{"compound": "Pb3Hf2TiO9", "space_group": "P3m1", "method": "PBE+U", "electron effective mass [mₑ]": 0.32}
{"compound": "ordered Mg₀.₅Zn₀.₅Se", "space_group": "#160", "method": "PBEsol", "electron effective mass [mₑ]": 0.12}
{"compound": "Ag₃SbSe₃", "space_group": "#161", "method": "LAK", "electron effective mass [mₑ]": 0.46}
{"compound": "cubic perovskite cesium cadmium tribromide", "space_group": "#221", "method": "r2SCAN", "electron effective mass [mₑ]": 0.19}